Simulation summary

formula  symmetry  case  functional  remark  result
oxidative addition Rh(CH₂CHCH₂)(CO)₂(g) + HBr(g) → RhH(CH₂CHCH₂)Br(CO)₂(g)  -  -  transition-state theory with Eckart tunneling on PW6B95-D3(BJ)//ωB97X-D3(BJ)  the same calculation in ωB97M-V missed its lab check on rates; may be far slower at low pressure  log10 of the rate constant in cm³ molecule⁻¹ s⁻¹ (100 °C, high-pressure limit) -20.5; log10 of the rate constant in cm³ molecule⁻¹ s⁻¹ (200 °C, high-pressure limit) -19.0; log10 of the rate constant in cm³ molecule⁻¹ s⁻¹ (300 °C, high-pressure limit) -18.0; log10 of the rate constant in cm³ molecule⁻¹ s⁻¹ (400 °C, high-pressure limit) -17.3
4H-carborundum  No. 186  B_C–Mg_Si center, lowest-energy configuration for each charge state  DD-r²SCAN  the pair may not be bound; not checked against measurements  lowest principal value of the elastic dipole (positive if it expands the crystal) (charge -3, Fermi level at the valence band top) 18.0 eV; middle principal value of the elastic dipole (positive if it expands the crystal) (charge -3, Fermi level at the valence band top) 18.0 eV; highest principal value of the elastic dipole (positive if it expands the crystal) (charge -3, Fermi level at the valence band top) 22.8 eV